First-principles data

GGA-PBE predicts that Fe3C2(110) surface [I4/mmm, No. 139] (6.0 Å slab) has a total magnetic moment per atom of 0.76 μB/atom.
GGA-PBE gives the (110) surface of FeCoNi2 [Pmm2] (4.1 Å film) a total magnetic moment per atom of 1.53 μB/atom.